{"compound": "hexagonal Ru7Ta", "space_group": "No. 187", "method": "DFT-r2SCAN", "phonon contribution to the basal-plane electrical resistivity at room temperature [micro-ohm cm]": 12.62, "phonon contribution to the c-axis resistivity at room temperature [micro-ohm cm]": 31.51, "λ": 0.683, "electron mean free path at room temperature [nm]": 5.553}
{"compound": "monoclinic Bi3AuCo", "space_group": "No. 11", "method": "HISS+SOC", "calculated electronic band gap [eV]": 0.00}
{"compound": "monoclinic Hf2NbTiCr2N6", "space_group": "No. 5", "method": "DFT-HSE06", "net spin moment [Bohr magnetons per atom]": 0.42}
{"compound": "CdInAlTe4", "space_group": "I-4", "method": "PET-MAD-S 1.6 (machine-learned potential)", "bulk modulus B [GPa]": 26}
{"compound": "SrCa3Ag6Ga2", "space_group": "R3m", "method": "PET-MAD-S 1.6 (machine-learned potential)", "remark": "without LO-TO splitting", "ω_max(Γ) [cm^-1]": 181}
{"compound": "hexagonal CuAgLa2Si2", "space_group": "No. 187", "method": "DFT-HSE06", "elastic stiffness coefficient c33 [GPa]": 113.5, "elastic stiffness coefficient c44 [GPa]": 50.29, "VRH Poisson's ratio": 0.242, "longitudinal sound velocity v_l (polycrystalline) [km s⁻¹]": 4.909, "S-wave velocity of the polycrystalline material [km s⁻¹]": 2.866, "elastic-constant Debye temperature T_D [K]": 334.5}
{"compound": "BaB2SnO6", "space_group": "R-3", "system": "-1% biaxial strain in the (0001) plane", "method": "DFT-PBEsol", "lowest optical phonon frequency at Γ (imaginary shown as negative) [cm^-1]": 88.48, "average electronic part of the relative permittivity": 3.296, "orientationally averaged refractive index in the long-wavelength limit": 1.816, "n_e − n_o": -0.109}
{"compound": "Pd2Ga3", "space_group": "P-3m1", "method": "LAK", "enthalpy of formation [eV atom⁻¹]": -0.46}
{"compound": "monoclinic SbNTe", "space_group": "No. 14", "method": "rVV10", "lattice parameter along the a axis [Å]": 8.757, "unit-cell parameter b [Å]": 4.797, "lattice constant c [Å]": 9.945, "ρ_calc [g cm⁻³]": 4.230, "avg. NN distance r_NN [Å]": 2.239, "angle β between the conventional lattice vectors a and c [°]": 98.13}
{"compound": "trigonal ZnHgCd2Se4", "space_group": "No. 156", "method": "PET-MAD-S 1.6+D3(BJ) (machine-learned potential)", "remark": "without LO-TO splitting", "ω_max(Γ) [cm^-1]": 223}
{"compound": "monoclinic HgCd3Se2STe", "space_group": "No. 8", "method": "PET-OMat-S+D3(BJ) (machine-learned potential)", "remark": "without LO-TO splitting", "ω_max(Γ) [cm^-1]": 251}
{"compound": "tetragonal VW2Al3", "space_group": "No. 123", "system": "lattice fixed to that of Ta3W2V", "method": "DFT-PBEsol", "lowest optical phonon frequency at Γ (imaginary shown as negative) [cm^-1]": 25.24}
{"compound": "RbCsAuBi", "space_group": "Ama2", "method": "DFT-r2SCAN", "average volume per atom [Å3/atom]": 42.4}
{"compound": "trigonal Hf3Se4Te2", "space_group": "No. 156", "method": "optPBE-vdW", "enthalpy of formation [eV atom⁻¹]": -1.19}
{"compound": "orthorhombic Al4InP3As2", "space_group": "No. 44", "method": "DFT-HSE06", "longest Al–neighbour distance in the first coordination sphere [Å]": 2.463}
{"compound": "cubic Ni2TiMg", "space_group": "No. 225", "method": "DFT-PBEsol", "remark": "doubtful: two programs disagree under PBEsol", "λ": 0.375}